an O vacancy with added N near the interface of monoclinic HfO2(001) on amorphous SiO2 (5.9 Å into the monoclinic HfO2 from interface 1) was studied in r2SCAN (remark: one site in one model; not checked against measurements), where its binding energy (positive if bound) relative to a free N atom (Fermi level at the CBM of monoclinic HfO2) equals 9.39 eV.

Within HISS, a missing O atom with added N near the SiO2/Si(001) interface (model 3) (0.4 Å into the amorphous SiO2 from interface 1) (remark: one site in one model; the defect moves or rebonds away from this site; its rebonding leaves an atom further out short of a bond; not checked against measurements) is found to have a binding energy (positive if bound) relative to a free N atom (charge 0 before and after) of 6.24 eV and a binding energy (positive if bound) relative to a free N atom (Fermi level at the CBM of Si) of 6.24 eV.